First-principles data

Compound  Space group  System  Functional  Remark  on-site force constant of V along the softest direction [eV/Å²]  Intermediate principal value of the onsite force-constant tensor Φii of the vanadium atom [eV/Å²]  on-site IFC of V (stiffest axis) [eV/Å²]
wurtzite indium(III) nitride  P6₃mc  vanadium-for-indium substitution, charge state +2  HSE06 hybrid DFT  from a small supercell, whose images affect the defect strongly  29.9  30.0  30.0